Calculated properties

formula & functional & energy referenced to the starting point [eV] \\
\hline
Si: the Si(001) surface with 1 As, 2 B and 2 H added, structure 3eef50 & PBEsol & -4.24 \\